MS-PBEl predicts that ZrGeTe in P4/nmm has a formation energy per atom of -0.86 eV per atom.
DFT-PBEsol gives ZrGe2O6 in Cm a formation energy per atom of -2.27 eV per atom.
PET-OMat-S (machine-learned potential) gives cubic In1 Mn1 Pt1 Rh1 in F-43m a formation energy per atom of -0.38 eV per atom.
vdW-DF-C09 predicts that orthorhombic Cu4 Fe1 Rh1 in Amm2 (remark: doubtful: it includes the strain energy of another functional's geometry) has a formation energy per atom of 0.11 eV per atom.
DFT-PBEsol gives hexagonal Al1 Ca1 Li1 in P-62m a formation energy per atom of -0.05 eV per atom.
rev-vdW-DF2 predicts that tetragonal La3 Mg1 Y2 in P4/mmm has a formation energy per atom of -0.01 eV per atom.
PET-OMAD-S (machine-learned potential) predicts that trigonal Ca1 In2 Si2 in P-3m1 has a formation energy per atom of -0.16 eV per atom.
Measurements on O2 Si1 (α-tridymite) find a formation enthalpy of -909.06 kJ/mol, or -3.1406 eV/atom (298 K). optB86b-vdW predicts that orthorhombic O2 Si1 in Ibam (remark: doubtful: it includes the strain energy of another functional's geometry) has a formation energy per atom of -2.93 eV per atom.
vdW-DF-cx predicts that cubic Ag1 Cu1 in Pm-3m has a formation energy per atom of 0.12 eV per atom.
DFT-PBEsol predicts that rhombohedral Ga1 In1 N2 in R3m has a formation energy per atom of -0.21 eV per atom.
PET-OMAD-S (machine-learned potential) gives tetragonal Ru1 Zr2 in I4/mmm a formation energy per atom of -0.40 eV per atom.
optB88-vdW predicts that rhombohedral Cl6 Cs1 In1 K1 Lu1 in R3 has a formation energy per atom of -2.19 eV per atom.
r²SCAN+SOC predicts that monoclinic Ca1 Cd2 K2 Te4 in C2/m has a formation energy per atom of -1.13 eV per atom.
rMS-RPBEl gives monoclinic Cd1 Hg2 S2 Te2 Zn1 in Cm (remark: doubtful: it includes the strain energy of another functional's geometry) a formation energy per atom of -0.27 eV per atom.
PET-OMat-S (machine-learned potential) predicts that tetragonal Al1 Hf1 In1 Ti1 in P4mm has a formation energy per atom of -0.27 eV per atom.
TM predicts that rhombohedral S1 Se3 Sn5 Te1 in R3m (remark: doubtful: it includes the strain energy of another functional's geometry) has a formation energy per atom of -0.42 eV per atom.
DFT-PBEsol gives trigonal Ag3 O1 in P-31m a formation energy per atom of -0.05 eV per atom.
r²SCAN+D3(BJ) gives triclinic Br2 Cl1 In1 in P1 a formation energy per atom of -1.30 eV per atom.
PET-OMat-S (machine-learned potential) gives LiIrSe2 in P-3m1 a formation energy per atom of -0.64 eV per atom.
MS1 gives hexagonal Ag1 C2 Pd1 in P63/mmc a formation energy per atom of 1.70 eV per atom.
PET-OMAD-S (machine-learned potential) gives orthorhombic N4 Nb2 Ta1 V1 in Pmm2 a formation energy per atom of -1.33 eV per atom.
DFT-r2SCAN predicts that trigonal Al1 Ga5 N4 P2 in P3m1 has a formation energy per atom of -0.46 eV per atom.
SCAN+rVV10 gives orthorhombic Cd1 Hg3 Te4 in Amm2 a formation energy per atom of -0.16 eV per atom.
r²SCAN+SOC gives rhombohedral Hf2 N1 in R-3m a formation energy per atom of -1.26 eV per atom.
r²SCAN-L predicts that In2GaBSb2P2 in Pmm2 has a formation energy per atom of 0.01 eV per atom.
DFT-PBEsol gives W2Cu in P-3m1 a formation energy per atom of 0.32 eV per atom.
SevenNet-0 (machine-learned potential) predicts that monoclinic Bi3 O2 S4 Y1 in Cm has a formation energy per atom of -1.09 eV per atom.
DFT-r2SCAN gives triclinic Ag4 O3 S3 in P1 a formation energy per atom of 0.12 eV per atom.
DFT-r2SCAN gives BaAl2Ge2O8 in P-3 a formation energy per atom of -2.68 eV per atom.
DFT (LDA) gives orthorhombic Al3 Nb1 Pt1 Ti1 in Amm2 (remark: doubtful: it includes the strain energy of another functional's geometry) a formation energy per atom of -0.65 eV per atom.
PET-OMAD-S (machine-learned potential) predicts that cubic Hg3 S4 Zn1 in P-43m has a formation energy per atom of -0.34 eV per atom.
DFT-PBEsol predicts that Ta2NbIn in P4/mmm has a formation energy per atom of 0.02 eV per atom.